DFT results

Al1 Cu2 In1 S2 Se2 in C2 by DFT-r2SCAN -> ⟨q_Bader⟩(Cu) 0.48 e, ⟨q_Bader⟩(In) 1.22 e, ⟨q_Bader⟩(Al) 2.26 e, ⟨q_Bader⟩(Se) -1.05 e, ⟨q_Bader⟩(S) -1.18 e
C₁₅H₁₃Cl₃N₄O₃S in P-1 by r²SCAN+rVV10 -> ⟨q_Bader⟩(C) 0.50 e, ⟨q_Bader⟩(H) 0.14 e, ⟨q_Bader⟩(O) -1.19 e, ⟨q_Bader⟩(N) -1.30 e, ⟨q_Bader⟩(S) 0.16 e, ⟨q_Bader⟩(Cl) -0.24 e